PBEsol ΔSCF on HSE06 geometries predicts that an O atom (bonded to 1 Hf at 2.09 Å and 3 In at 2.22 to 2.39 Å; 2.3 Å from the defect's centre; 2.1 Å into the amorphous In2O3 from the interface) at an O vacancy (charge +2; 2.6 Å into the amorphous In2O3 from the interface) in a stack of amorphous HfO2 film on amorphous In2O3 (remark: atoms' shifts narrowly missed their lab check; one small model of the interface; includes a wider rearrangement of the stack) has a core-level O 1s binding-energy shift (relative to the same atom without the defect) of 0.25 eV, an initial-state part of the O 1s shift (relative to the same atom without the defect) of 0.51 eV and a final-state (screening) part of the O 1s shift (relative to the same atom without the defect) of -0.26 eV.
HSE06 ΔSCF on r²SCAN geometries gives an O atom (of a hydroxyl; neighbours Zn at 1.99 Å (which has 5 O), In at 2.12 Å (5 O); H at 0.984 Å; 0.98 Å from the defect) at interstitial H (charge -1; as a hydroxyl; nearest metals Zn at 2.4 Å, Ga at 2.6 Å, In at 2.7 Å, In at 2.8 Å and Ga at 3.0 Å) in non-crystalline In–Ga–Zn oxide with [In]:[Ga]:[Zn] = 2:3:1 (remark: a learned potential made the glass; it may ionize in a larger cell; metals trap two of the electrons, and in HSE06 such forms are almost never as stable as charge +1; without the cell's charged background, about 0.2 eV higher per unit of positive charge) a core-level O 1s binding-energy shift (relative to its element's mean in the defect-free film) of 0.62 eV.
LAK ΔSCF on r²SCAN geometries gives the O atom (of those within 4 Å) whose 1s level changes most at an O vacancy (charge +2) in non-crystalline In–Ga–Zn oxide with [In]:[Ga]:[Zn] = 3:1:1 (remark: not checked against measurements; a learned potential made the glass; without the cell's charged background, about 0.2 eV higher per unit of positive charge; some sites aren't minima in HSE06; some sites include a lasting rearrangement of the glass) a core-level O 1s binding-energy shift (relative to its element's mean in the defect-free film, mean over the 4 sites where it's bonded to 4 In) of 0.48 eV and a core-level O 1s binding-energy shift (relative to its element's mean in the defect-free film, mean over the 5 sites where it's bonded to 1 In, 1 Ga and 1 Zn) of 0.19 eV.
HSE06 ΔSCF on r²SCAN geometries predicts that an O atom (neighbours Ga at 1.84 Å (which has 4 O), Ga at 1.89 Å (4 O), Ga at 1.95 Å (5 O); 2.71 Å from the defect) at an O vacancy (charge 0; the missing O was bonded to 3 Ga; nearest metals Ga at 1.5 Å, Ga at 1.8 Å, Ga at 2.4 Å, Ga at 2.9 Å and In at 3.6 Å) in amorphous In-Ga oxide (In:Ga = 1:5) (remark: not checked against measurements; a learned potential made the glass) has a core-level O 1s binding-energy shift (relative to its element's mean in the defect-free film) of 1.04 eV.